First-principles data

Calculations on Ag on Hf's site in monoclinic HfO2 (P21/c) (net spin 0 μB at charge +1 and 1 μB at charge 0) with HISS (remark: one charge is never the lowest (negative U); from an extrapolated curve; such values missed their lab check) yield a Franck–Condon relaxation energy in charge state +1 after a vertical transition from charge state 0 of 4.20 eV.
Calculations on a Si atom (in F3Si; bonded to 3 F, and to C of the surface) of reacted SiF4 (split into CH3F3Si (with CH3 from the slab, with no bond to the surface) and F (on Si)) on α-cristobalite SiO2(101) with 2.4 OSiMe3 and 2.4 OH per nm² (coverage 0.61 per nm²) with r2SCAN ΔSCF on r2SCAN+rVV10 geometries (remark: not checked against measurements; one of several forms of this termination; other products may be lower) yield a Si 2p3/2 BE shift from Si with 4 bonded F neighbors in SiF4 vapor of -3.11 eV, a Si 2p3/2 XPS shift due to initial-state effects, relative to Si with 4 bonded F neighbors in SiF4 vapor of -1.69 eV and a final-state effect on the Si 2p3/2 core-electron binding energy shift from Si bonded to 4 F in gaseous SiF4 of -1.42 eV.
Calculations on the gas-phase ion-pair formation e⁻ + TaF5(NHMe2) → TaF5⁻ + HNMe2⁺ + e⁻ with B2GP-PLYP-D3(BJ)//ωB97X-D3(BJ) (remark: not checked against measurements) yield an E_th (thermochemical, 0 K) of 8.67 eV.
Calculations on LaCuGe2 (#63) (r2SCAN-relaxed structure, c < a < b) with r2SCAN + SOC + Boltzmann transport with a constant mean free path (remark: not checked against measurements) yield a three-axis average of the transverse orbital MR at a field-mean free path product of 100 T nm of 4.4 %, a three-axis average of the transverse orbital MR at a field-mean free path product of 1000 T nm of 94 %, a longitudinal orbital magnetoresistance Δρ/ρ at Bℓ = 100 T nm, averaged over three axes of 2.5 % and a longitudinal orbital magnetoresistance Δρ/ρ at Bℓ = 1000 T nm, averaged over three axes of 40 %.